Computed values

PET-OMat-S (machine-learned potential) gives scandium nickel silicide (ScNi2Si) (P6_3/mmc) a C44 of 58.70 GPa, an isotropic Poisson ratio (VRH) of 0.295, a speed of sound (longitudinal, polycrystalline) of 6.281 km s⁻¹, a vt (polycrystal) of 3.387 km s⁻¹ and a θD from elastic constants of 469.0 K.